Calculated properties

γ-dicalcium silicate by G₀W₀@r²SCAN → computed G0W0 band gap 7.28 eV
In4SnSe3S (space group Pa-3) by r²SCAN+rVV10, with faces that a learned potential relaxed and DFT didn't → formation energy of a 5 nm nanoparticle from MLIP-relaxed slabs (no DFT relaxation) -0.468 eV/atom
NaHf3SnB5 (space group P-3m1) by r²SCAN → volume per atom 13.4 Å³ per atom
CoIr<sub>2</sub> (space group Immm, no. 71), (015) surface by r²SCAN → work function Φ 5.12 eV
Ta<sub>5</sub>B<sub>2</sub>C<sub>4</sub> (space group P6<sub>3</sub>/mmc, no. 194) by r²SCAN → K<sub>0</sub> 334 GPa
orthorhombic dichromium boride, spin polarisation off by r²SCAN → E<sub>f</sub> -0.22 eV/atom
Sr<sub>7</sub>Bi<sub>2</sub>O<sub>12</sub> (space group R32, no. 155) by HSE06 → computed band gap E<sub>g</sub> 3.35 eV
Ga<sub>15</sub>BiSb<sub>16</sub> (space group I-43m, no. 217), element: Bi by r²SCAN+rVV10, harmonic → min ω<sub>opt</sub>(Γ) (r2SCAN, < 0 if imaginary) 36 cm-1, largest vibrational wavenumber at the Brillouin-zone centre (r2SCAN, LO shift omitted) 223 cm-1, lowest cell-doubling phonon frequency (r2SCAN, negative if imaginary) 31 cm-1, largest imaginary phonon frequency (r2SCAN, given as negative, 0 if none) 0 cm-1, highest frequency in the r²SCAN phonon dispersion 224 cm-1, average phonon frequency ⟨ω⟩ calculated with r2SCAN 140 cm-1
K<sub>3</sub>ScTe<sub>3</sub> (space group C2/m, no. 12) by r²SCAN+rVV10 → shear modulus G 6 GPa, E-modulus 17 GPa
BiRhO3 (space group R3c) by r²SCAN → volume per atom 12.4 Å³ per atom
Sc<sub>4</sub>GeTe<sub>3</sub> (space group Cmmm, no. 65), (201) surface by RPBE → N adsorption energy (RPBE) -0.48 eV
SrBe<sub>3</sub>O<sub>4</sub> (space group P-62c, no. 190) by DD-r²SCANH with spin-orbit coupling → excess of the smallest direct bandgap over the fundamental bandgap at the DD-r2SCANH level 0.00 eV
HfV<sub>2</sub>O<sub>7</sub> (hafnium pyrovanadate) (space group Pa-3, no. 205) by r²SCAN → K<sub>0</sub> 79 GPa
Mg<sub>2</sub>FeIr<sub>2</sub> (space group P4/nmm, no. 129), (001) surface by r²SCAN → work function Φ 2.81 eV
TiCoAs (space group Pnma, no. 62) by r²SCAN → volume per atom 13.3 Å³ per atom
MgCd<sub>2</sub>ZnTe<sub>4</sub> (space group I-4, no. 82) by HSE06+D3 → volume per atom 31.5 Å³ per atom